Computed values

## IrCoCuAl3 (P4mm, tetragonal), gallium atom occupying an aluminum lattice site (next to 4 Cu and 4 Ir), sublattice concentration 1/12
DFT (PBEsol) results
substitution energy E_sub: 0.75 eV

## ordered Ga0.75Al0.25N (P3m1, trigonal), oxygen atom occupying a nitrogen lattice site (site 3 of 4), sublattice concentration 1/16
DFT (PBEsol) results
cell length a: 3.174 Å
unit-cell edge length c: 10.34 Å
mean dopant-site bond length (CN = 4): 2.007 Å
ΔV/V (per-atom volumes): 1.246 %

## (100) MgAg3 surface (I4/mmm, tetragonal), 4.1 Å slab
DFT (PBE) results
remark: doubtful: it includes the strain energy of another functional's geometry
γ_surf: 1.03 J/m^2

## Ga2SeS (P3m1), sheet, 1 layer
DFT-LDA results
remark: doubtful
ionisation energy: 5.97 eV

## Si2GeSn (P-4m2)
DFT (PBE) results
calculated maximum bandgap in the neighbourhood of the Fermi energy: 0.238 eV
calculated HOMO-LUMO gap: 0.238 eV

## PbGe (P3m1, trigonal)
DFT (PBE) results
DOS within ~0.4 eV of EF: 0.420 states/eV per atom

## (100) MgZn2Te3 surface (Imm2, orthorhombic), 6.5 Å slab
r2SCAN meta-GGA results
electron affinity χ: 3.43 eV

## NbWCN (P3m1), (11-20) surface, 8.7 Å film
DFT-LDA results
DOS within ~0.2 eV of EF: 0.518 states/eV per atom